Sc6InAl5 (Immm), neutral In-on-Al antisite (site 1 of 3), 24-atom cell
functional: DFT-r2SCAN
average outward displacement of the defect's nearest neighbors: 0.043 Å
maximum host-atom displacement: 0.050 Å

CoRh2Fe (1 0 0) surface (I-4m2, tetragonal), 7.3 Å film
functional: DFT-HSE06
remark: doubtful: it includes the strain energy of another functional's geometry
specific surface energy: 2.0 J m-2

VCsSe3 (1 1 0) surface (C222_1, orthorhombic), 12.9 Å film
functional: DFT-r2SCAN
computed band gap: 0.0 eV

InTi3S6 (P-3m1, trigonal), arsenic incorporated on the sulfur sublattice (site 1 of 3), 1 in 18
functional: rVV10
average DOS within approximately ±0.4 eV of the Fermi level: 0.390 states/eV per atom